Calculated properties

crystal & system & method & remark & result \\
\hline
single gas-phase pair of neutral Mg and Pd atoms & CM-frame energies, classical scattering off the repulsive wall of the lowest electronic state found & scalar-relativistic CCSD(T) & not checked against measurements; less sure, as one determinant describes the pair poorly & momentum-transfer cross section (at 1000 eV) 1.05 Å²; momentum-transfer cross section (at 3000 eV) 0.503 Å² \\
single gas-phase pair of neutral Li and Ag atoms & CM-frame energies, classical scattering off the repulsive wall of the lowest electronic state found & scalar-relativistic r²SCAN & not checked against measurements & momentum-transfer cross section (at 100 eV) 2.02 Å²; momentum-transfer cross section (at 300 eV) 1.05 Å²; momentum-transfer cross section (at 1000 eV) 0.456 Å²; momentum-transfer cross section (at 3000 eV) 0.182 Å² \\
single gas-phase pair of neutral Y and Ir atoms & CM-frame energies, classical scattering off the repulsive wall of the lowest electronic state found & scalar-relativistic CCSD(T) & not checked against measurements & momentum-transfer cross section (at 100 eV) 4.83 Å²; momentum-transfer cross section (at 300 eV) 3.27 Å² \\
single gas-phase pair of neutral Ca and Cr atoms & CM-frame energies, classical scattering off the repulsive wall of the lowest electronic state found & scalar-relativistic LDA & not checked against measurements & momentum-transfer cross section (at 100 eV) 3.08 Å²; momentum-transfer cross section (at 300 eV) 1.82 Å²; momentum-transfer cross section (at 1000 eV) 0.962 Å²; momentum-transfer cross section (at 3000 eV) 0.455 Å² \\
single gas-phase pair of neutral Na and Lu atoms & CM-frame energies, classical scattering off the repulsive wall of the lowest electronic state found & scalar-relativistic r²SCAN & not checked against measurements & momentum-transfer cross section (at 100 eV) 3.56 Å²; momentum-transfer cross section (at 300 eV) 2.05 Å²; momentum-transfer cross section (at 1000 eV) 1.06 Å²; momentum-transfer cross section (at 3000 eV) 0.530 Å² \\
an isolated pair of neutral B and Si atoms & lowest electronic state found, classical scattering by the repulsive part of the potential, by centre-of-mass energy & scalar-relativistic MP2 & not checked against measurements; less sure, as one determinant describes the pair poorly & momentum-transfer cross section (at 100 eV) 1.72 Å²; momentum-transfer cross section (at 300 eV) 0.833 Å²; momentum-transfer cross section (at 1000 eV) 0.335 Å²; momentum-transfer cross section (at 3000 eV) 0.114 Å² \\
single gas-phase pair of neutral He and Ta atoms & CM-frame energies, classical scattering off the repulsive wall of the lowest electronic state found & scalar-relativistic MP2 & not checked against measurements & momentum-transfer cross section (at 100 eV) 1.71 Å²; momentum-transfer cross section (at 300 eV) 0.891 Å²; momentum-transfer cross section (at 1000 eV) 0.384 Å²; momentum-transfer cross section (at 3000 eV) 0.155 Å² \\
single gas-phase pair of neutral Br and La atoms & CM-frame energies, classical scattering off the repulsive wall of the lowest electronic state found & scalar-relativistic r²SCAN & not checked against measurements & momentum-transfer cross section (at 100 eV) 5.56 Å²; momentum-transfer cross section (at 300 eV) 3.40 Å²; momentum-transfer cross section (at 1000 eV) 1.82 Å²; momentum-transfer cross section (at 3000 eV) 0.962 Å² \\
single gas-phase pair of neutral Kr and Pt atoms & CM-frame energies, classical scattering off the repulsive wall of the lowest electronic state found & scalar-relativistic r²SCAN & not checked against measurements & momentum-transfer cross section (at 100 eV) 4.96 Å²; momentum-transfer cross section (at 300 eV) 3.26 Å²; momentum-transfer cross section (at 1000 eV) 1.88 Å²; momentum-transfer cross section (at 3000 eV) 1.03 Å² \\
single gas-phase pair of neutral Be and Ag atoms & CM-frame energies, classical scattering off the repulsive wall of the lowest electronic state found & scalar-relativistic Hartree-Fock & not checked against measurements & momentum-transfer cross section (at 100 eV) 2.29 Å²; momentum-transfer cross section (at 300 eV) 1.27 Å²; momentum-transfer cross section (at 1000 eV) 0.555 Å²; momentum-transfer cross section (at 3000 eV) 0.234 Å² \\
single gas-phase pair of neutral Ag and Bi atoms & CM-frame energies, classical scattering off the repulsive wall of the lowest electronic state found & scalar-relativistic CCSD(T) & not checked against measurements & momentum-transfer cross section (at 100 eV) 5.84 Å²; momentum-transfer cross section (at 300 eV) 3.88 Å²; momentum-transfer cross section (at 1000 eV) 2.23 Å² \\
single gas-phase pair of neutral Sc and Co atoms & CM-frame energies, classical scattering off the repulsive wall of the lowest electronic state found & scalar-relativistic PBE0 & not checked against measurements & momentum-transfer cross section (at 100 eV) 2.86 Å²; momentum-transfer cross section (at 300 eV) 1.79 Å²; momentum-transfer cross section (at 1000 eV) 0.991 Å²; momentum-transfer cross section (at 3000 eV) 0.496 Å² \\
single gas-phase pair of neutral Ni and In atoms & CM-frame energies, classical scattering off the repulsive wall of the lowest electronic state found & scalar-relativistic CCSD(T) & not checked against measurements & momentum-transfer cross section (at 100 eV) 4.34 Å²; momentum-transfer cross section (at 300 eV) 2.74 Å² \\
single gas-phase pair of neutral Se and Au atoms & CM-frame energies, classical scattering off the repulsive wall of the lowest electronic state found & scalar-relativistic CCSD(T) & not checked against measurements & momentum-transfer cross section (at 100 eV) 4.86 Å²; momentum-transfer cross section (at 300 eV) 3.21 Å²; momentum-transfer cross section (at 1000 eV) 1.84 Å²; momentum-transfer cross section (at 3000 eV) 1.01 Å² \\
single gas-phase pair of neutral P and Ta atoms & CM-frame energies, classical scattering off the repulsive wall of the lowest electronic state found & scalar-relativistic Hartree-Fock & not checked against measurements & momentum-transfer cross section (at 100 eV) 4.06 Å²; momentum-transfer cross section (at 300 eV) 2.49 Å²; momentum-transfer cross section (at 1000 eV) 1.28 Å²; momentum-transfer cross section (at 3000 eV) 0.656 Å² \\
single gas-phase pair of neutral Cu and Hg atoms & CM-frame energies, classical scattering off the repulsive wall of the lowest electronic state found & scalar-relativistic LDA & not checked against measurements & momentum-transfer cross section (at 100 eV) 4.64 Å²; momentum-transfer cross section (at 300 eV) 2.98 Å²; momentum-transfer cross section (at 1000 eV) 1.68 Å²; momentum-transfer cross section (at 3000 eV) 0.939 Å² \\
single gas-phase pair of neutral Rb and Pd atoms & CM-frame energies, classical scattering off the repulsive wall of the lowest electronic state found & scalar-relativistic r²SCAN & not checked against measurements & momentum-transfer cross section (at 100 eV) 4.64 Å²; momentum-transfer cross section (at 300 eV) 3.03 Å²; momentum-transfer cross section (at 1000 eV) 1.72 Å²; momentum-transfer cross section (at 3000 eV) 0.898 Å² \\
an isolated pair of neutral Lu and Ir atoms & lowest electronic state found, classical scattering by the repulsive part of the potential, by centre-of-mass energy & scalar-relativistic CCSD(T) & not checked against measurements; less sure, as one determinant describes the pair poorly & momentum-transfer cross section (at 100 eV) 5.01 Å²; momentum-transfer cross section (at 300 eV) 3.45 Å² \\
single gas-phase pair of neutral Cu and Xe atoms & CM-frame energies, classical scattering off the repulsive wall of the lowest electronic state found & scalar-relativistic PBE0 & not checked against measurements & momentum-transfer cross section (at 100 eV) 4.42 Å²; momentum-transfer cross section (at 300 eV) 2.83 Å²; momentum-transfer cross section (at 1000 eV) 1.59 Å²; momentum-transfer cross section (at 3000 eV) 0.839 Å² \\
single gas-phase pair of neutral As and Sr atoms & CM-frame energies, classical scattering off the repulsive wall of the lowest electronic state found & scalar-relativistic PBE0 & not checked against measurements & momentum-transfer cross section (at 100 eV) 4.58 Å²; momentum-transfer cross section (at 300 eV) 2.76 Å²; momentum-transfer cross section (at 1000 eV) 1.46 Å²; momentum-transfer cross section (at 3000 eV) 0.770 Å² \\
single gas-phase pair of neutral Mg and Sb atoms & CM-frame energies, classical scattering off the repulsive wall of the lowest electronic state found & scalar-relativistic PBE0 & not checked against measurements; the basis may hold a barely bound electron too tightly & momentum-transfer cross section (at 3000 eV) 0.537 Å² \\
single gas-phase pair of neutral Co and Cs atoms & CM-frame energies, classical scattering off the repulsive wall of the lowest electronic state found & scalar-relativistic MP2 & not checked against measurements; less sure, as one determinant describes the pair poorly; far from CCSD(T), as second order isn't enough & momentum-transfer cross section (at 100 eV) 4.21 Å²; momentum-transfer cross section (at 300 eV) 2.75 Å²; momentum-transfer cross section (at 1000 eV) 1.55 Å²; momentum-transfer cross section (at 3000 eV) 0.816 Å² \\
single gas-phase pair of neutral He and Li atoms & CM-frame energies, classical scattering off the repulsive wall of the lowest electronic state found & scalar-relativistic MP2 & not checked against measurements & momentum-transfer cross section (at 100 eV) 0.467 Å²; momentum-transfer cross section (at 300 eV) 0.138 Å²; momentum-transfer cross section (at 1000 eV) 0.0291 Å² \\
single gas-phase pair of neutral Be and Sb atoms & CM-frame energies, classical scattering off the repulsive wall of the lowest electronic state found & scalar-relativistic PBE0 & not checked against measurements & momentum-transfer cross section (at 100 eV) 2.52 Å²; momentum-transfer cross section (at 300 eV) 1.37 Å²; momentum-transfer cross section (at 1000 eV) 0.603 Å²; momentum-transfer cross section (at 3000 eV) 0.248 Å² \\
single gas-phase pair of neutral As and Tl atoms & CM-frame energies, classical scattering off the repulsive wall of the lowest electronic state found & scalar-relativistic MP2 & not checked against measurements & momentum-transfer cross section (at 100 eV) 4.90 Å²; momentum-transfer cross section (at 300 eV) 3.22 Å² \\
single gas-phase pair of neutral Ru and Ir atoms & CM-frame energies, classical scattering off the repulsive wall of the lowest electronic state found & scalar-relativistic PBE0 & not checked against measurements & momentum-transfer cross section (at 100 eV) 4.81 Å²; momentum-transfer cross section (at 300 eV) 3.31 Å²; momentum-transfer cross section (at 1000 eV) 2.00 Å²; momentum-transfer cross section (at 3000 eV) 1.13 Å² \\
single gas-phase pair of neutral Ne and Cr atoms & CM-frame energies, classical scattering off the repulsive wall of the lowest electronic state found & scalar-relativistic PBE0 & not checked against measurements & momentum-transfer cross section (at 100 eV) 2.58 Å²; momentum-transfer cross section (at 300 eV) 1.37 Å²; momentum-transfer cross section (at 1000 eV) 0.654 Å²; momentum-transfer cross section (at 3000 eV) 0.290 Å² \\
an isolated pair of neutral V and Cu atoms & lowest electronic state found, classical scattering by the repulsive part of the potential, by centre-of-mass energy & scalar-relativistic MP2 & not checked against measurements; less sure, as one determinant describes the pair poorly & momentum-transfer cross section (at 100 eV) 3.17 Å²; momentum-transfer cross section (at 300 eV) 1.94 Å²; momentum-transfer cross section (at 1000 eV) 1.04 Å²; momentum-transfer cross section (at 3000 eV) 0.543 Å² \\
single gas-phase pair of neutral Be and Ir atoms & CM-frame energies, classical scattering off the repulsive wall of the lowest electronic state found & scalar-relativistic r²SCAN & not checked against measurements & momentum-transfer cross section (at 100 eV) 2.34 Å²; momentum-transfer cross section (at 300 eV) 1.34 Å²; momentum-transfer cross section (at 1000 eV) 0.635 Å²; momentum-transfer cross section (at 3000 eV) 0.282 Å² \\
an isolated pair of neutral Li and Ar atoms & lowest electronic state found, classical scattering by the repulsive part of the potential, by centre-of-mass energy & scalar-relativistic PBE0 & not checked against measurements & momentum-transfer cross section (at 100 eV) 1.68 Å²; momentum-transfer cross section (at 300 eV) 0.737 Å²; momentum-transfer cross section (at 1000 eV) 0.273 Å²; momentum-transfer cross section (at 3000 eV) 0.0870 Å² \\
single gas-phase pair of neutral Al and As atoms & CM-frame energies, classical scattering off the repulsive wall of the lowest electronic state found & scalar-relativistic r²SCAN & not checked against measurements & momentum-transfer cross section (at 100 eV) 3.16 Å²; momentum-transfer cross section (at 300 eV) 1.83 Å²; momentum-transfer cross section (at 1000 eV) 0.926 Å²; momentum-transfer cross section (at 3000 eV) 0.426 Å² \\
single gas-phase pair of neutral C and Pd atoms & CM-frame energies, classical scattering off the repulsive wall of the lowest electronic state found & scalar-relativistic PBE0 & not checked against measurements & momentum-transfer cross section (at 100 eV) 2.32 Å²; momentum-transfer cross section (at 300 eV) 1.44 Å²; momentum-transfer cross section (at 1000 eV) 0.707 Å²; momentum-transfer cross section (at 3000 eV) 0.310 Å² \\